First-principles data

TiNbO4 (space group I-4m2) by PBE → E$_{form}$ -2.7 eV/atom
SnSSe (space group P3m1), using the ZrSSe cell parameters by rev-vdW-DF2 → second-order elastic constant C$_{33}$ 40.23 GPa, second-order elastic constant C$_{44}$ 10.56 GPa